First-principles data

Within PBEsol on rescaled r2SCAN geometries, interstitial F in Nb4N3 [I4/mmm] (F takes a site of N and pushes that atom out, under 1 bar each of HF and H2, if no compound forms) (remark: not checked against measurements; the lowest interstitial has a host atom off its site, which may take a high barrier to reach) is found to have a log10 of the fluorine solubility (atoms per host atom) at 100 °C of -27.8, a log10 of the fluorine solubility (atoms per host atom) at 400 °C of -17.3 and a log10 of the fluorine solubility (atoms per host atom) at 800 °C of -12.3.